Calculated properties

When triclinic Ag2InSn2 in P-1 is calculated with r2SCAN, the plasma frequency is 5.05 eV, the vF,rms is 8.76 ×10⁵ m/s, the ρλ is 18.3 ×10⁻¹⁶ Ω m², the minimum plasma frequency is 4.43 eV, the maximum plasma energy ħω_p is 5.75 eV and the product of resistivity and electron mean free path along the most favourable axis is 14.6 ×10⁻¹⁶ Ω m².
We ran r2SCAN on orthorhombic Pd5Bi3 in Cmcm and found that its plasma frequency is 3.66 eV, its vF,rms is 4.30 ×10⁵ m/s, its ρλ is 17.4 ×10⁻¹⁶ Ω m², its minimum plasma frequency is 3.29 eV, its maximum plasma energy ħω_p is 3.96 eV and its product of resistivity and electron mean free path along the most favourable axis is 14.9 ×10⁻¹⁶ Ω m².
When MgTiZn2 in Fm-3m is calculated with r2SCAN, the plasma frequency is 3.78 eV, the vF,rms is 4.64 ×10⁵ m/s and the ρλ is 16.5 ×10⁻¹⁶ Ω m².
We ran r2SCAN on hexagonal CaSiB in P-6m2 and found that its plasma frequency is 4.73 eV, its vF,rms is 6.64 ×10⁵ m/s, its ρλ is 15.1 ×10⁻¹⁶ Ω m², its minimum plasma frequency is 4.16 eV, its maximum plasma energy ħω_p is 4.99 eV and its product of resistivity and electron mean free path along the most favourable axis is 13.6 ×10⁻¹⁶ Ω m².
When cubic TaNiRhZn in F-43m is calculated with r2SCAN, the plasma frequency is 0.93 eV, the vF,rms is 1.64 ×10⁵ m/s and the ρλ is 109 ×10⁻¹⁶ Ω m².
When cubic CaNi4Sb12 in Im-3 is calculated with r2SCAN, the plasma frequency is 3.41 eV, the vF,rms is 3.82 ×10⁵ m/s and the ρλ is 18.1 ×10⁻¹⁶ Ω m².
When orthorhombic Sr3In9Ga2 in Immm is calculated with r2SCAN, the plasma frequency is 4.02 eV, the vF,rms is 7.32 ×10⁵ m/s, the ρλ is 23.8 ×10⁻¹⁶ Ω m², the minimum plasma frequency is 3.47 eV, the maximum plasma energy ħω_p is 4.34 eV and the product of resistivity and electron mean free path along the most favourable axis is 21.4 ×10⁻¹⁶ Ω m².
When cubic Gd2Bi2O7 in Fd-3m is calculated with r2SCAN, the plasma frequency is 1.41 eV, the vF,rms is 1.45 ×10⁵ m/s, the ρλ is 38.6 ×10⁻¹⁶ Ω m² and the spin polarization P of the electric current is -22 %.
We ran r2SCAN on CeCoCd in Cmcm and found that its plasma frequency is 3.60 eV, its vF,rms is 4.09 ×10⁵ m/s, its ρλ is 16.3 ×10⁻¹⁶ Ω m², its minimum plasma frequency is 1.36 eV, its maximum plasma energy ħω_p is 4.40 eV and its product of resistivity and electron mean free path along the most favourable axis is 10.8 ×10⁻¹⁶ Ω m².
When monoclinic La3Co4Ni2 in C2/m is calculated with r2SCAN, the plasma frequency is 1.84 eV, the vF,rms is 2.14 ×10⁵ m/s, the ρλ is 34.6 ×10⁻¹⁶ Ω m², the minimum plasma frequency is 1.44 eV, the maximum plasma energy ħω_p is 2.08 eV and the product of resistivity and electron mean free path along the most favourable axis is 28.5 ×10⁻¹⁶ Ω m².
We ran r2SCAN on tetragonal NbAgZn2 in P4/mmm and found that its plasma frequency is 5.37 eV, its vF,rms is 7.09 ×10⁵ m/s, its ρλ is 13.2 ×10⁻¹⁶ Ω m², its minimum plasma frequency is 4.29 eV, its maximum plasma energy ħω_p is 5.83 eV and its product of resistivity and electron mean free path along the most favourable axis is 11.4 ×10⁻¹⁶ Ω m².
We ran r2SCAN on orthorhombic Au3Sb in Cmcm and found that its plasma frequency is 5.55 eV, its vF,rms is 8.95 ×10⁵ m/s, its ρλ is 14.9 ×10⁻¹⁶ Ω m², its minimum plasma frequency is 5.13 eV, its maximum plasma energy ħω_p is 6.04 eV and its product of resistivity and electron mean free path along the most favourable axis is 12.8 ×10⁻¹⁶ Ω m².
When Zr6CuGa2 in P-62m is calculated with r2SCAN, the plasma frequency is 3.89 eV, the vF,rms is 3.44 ×10⁵ m/s, the ρλ is 12.3 ×10⁻¹⁶ Ω m², the minimum plasma frequency is 2.28 eV, the maximum plasma energy ħω_p is 5.91 eV and the product of resistivity and electron mean free path along the most favourable axis is 5.84 ×10⁻¹⁶ Ω m².
When Pt2Bi3Te in P21 is calculated with r2SCAN+rVV10, the plasma frequency is 3.78 eV, the vF,rms is 5.68 ×10⁵ m/s, the ρλ is 20.8 ×10⁻¹⁶ Ω m², the minimum plasma frequency is 3.42 eV, the maximum plasma energy ħω_p is 3.96 eV and the product of resistivity and electron mean free path along the most favourable axis is 18.3 ×10⁻¹⁶ Ω m².
We ran r2SCAN on monoclinic Sr3Ca6Mg in P21/m and found that its plasma frequency is 2.69 eV, its vF,rms is 3.19 ×10⁵ m/s, its ρλ is 23.3 ×10⁻¹⁶ Ω m², its minimum plasma frequency is 2.49 eV, its maximum plasma energy ħω_p is 2.82 eV and its product of resistivity and electron mean free path along the most favourable axis is 21.1 ×10⁻¹⁶ Ω m².
We ran r2SCAN on monoclinic PdGa5 in P21/m and found that its plasma frequency is 5.17 eV, its vF,rms is 9.07 ×10⁵ m/s, its ρλ is 17.6 ×10⁻¹⁶ Ω m², its minimum plasma frequency is 4.34 eV, its maximum plasma energy ħω_p is 5.79 eV and its product of resistivity and electron mean free path along the most favourable axis is 14.0 ×10⁻¹⁶ Ω m².
We ran r2SCAN+rVV10 on monoclinic CuPS3 in C2/m and found that its plasma frequency is 1.53 eV, its vF,rms is 2.28 ×10⁵ m/s, its ρλ is 50.5 ×10⁻¹⁶ Ω m², its minimum plasma frequency is 0.90 eV, its maximum plasma energy ħω_p is 1.79 eV and its product of resistivity and electron mean free path along the most favourable axis is 37.9 ×10⁻¹⁶ Ω m².
When tetragonal SrMg9Pd2 in I41/amd is calculated with r2SCAN, the plasma frequency is 3.92 eV, the vF,rms is 4.68 ×10⁵ m/s, the ρλ is 16.3 ×10⁻¹⁶ Ω m², the minimum plasma frequency is 3.54 eV, the maximum plasma energy ħω_p is 4.10 eV and the product of resistivity and electron mean free path along the most favourable axis is 15.1 ×10⁻¹⁶ Ω m².
When tetragonal Zr4PtZn in I422 is calculated with r2SCAN, the plasma frequency is 3.11 eV, the vF,rms is 2.95 ×10⁵ m/s, the ρλ is 16.1 ×10⁻¹⁶ Ω m², the minimum plasma frequency is 2.61 eV, the maximum plasma energy ħω_p is 3.92 eV and the product of resistivity and electron mean free path along the most favourable axis is 10.9 ×10⁻¹⁶ Ω m².
We ran r2SCAN on hexagonal LaMgSn in P63/mmc and found that its plasma frequency is 2.97 eV, its vF,rms is 3.94 ×10⁵ m/s, its ρλ is 23.6 ×10⁻¹⁶ Ω m², its minimum plasma frequency is 2.61 eV, its maximum plasma energy ħω_p is 3.59 eV and its product of resistivity and electron mean free path along the most favourable axis is 15.3 ×10⁻¹⁶ Ω m².
When monoclinic Ca3Cu4Si2 in C2/m is calculated with r2SCAN, the plasma frequency is 3.21 eV, the vF,rms is 4.86 ×10⁵ m/s, the ρλ is 24.9 ×10⁻¹⁶ Ω m², the minimum plasma frequency is 1.78 eV, the maximum plasma energy ħω_p is 4.05 eV and the product of resistivity and electron mean free path along the most favourable axis is 15.3 ×10⁻¹⁶ Ω m².
When orthorhombic Fe2Ge in Pnma is calculated with r2SCAN, the plasma frequency is 4.48 eV, the vF,rms is 3.91 ×10⁵ m/s, the ρλ is 12.2 ×10⁻¹⁶ Ω m², the minimum plasma frequency is 4.25 eV, the maximum plasma energy ħω_p is 4.61 eV and the product of resistivity and electron mean free path along the most favourable axis is 11.4 ×10⁻¹⁶ Ω m².
When orthorhombic Sr3SnBi4 in Pmn21 is calculated with r2SCAN+rVV10, the plasma frequency is 2.26 eV, the vF,rms is 3.54 ×10⁵ m/s, the ρλ is 36.8 ×10⁻¹⁶ Ω m², the minimum plasma frequency is 1.77 eV, the maximum plasma energy ħω_p is 2.73 eV and the product of resistivity and electron mean free path along the most favourable axis is 25.6 ×10⁻¹⁶ Ω m².
When Ba2Au4Ga3Si in P-4m2 is calculated with r2SCAN, the plasma frequency is 4.25 eV, the vF,rms is 5.32 ×10⁵ m/s, the ρλ is 15.7 ×10⁻¹⁶ Ω m², the minimum plasma frequency is 2.51 eV, the maximum plasma energy ħω_p is 4.89 eV and the product of resistivity and electron mean free path along the most favourable axis is 11.5 ×10⁻¹⁶ Ω m².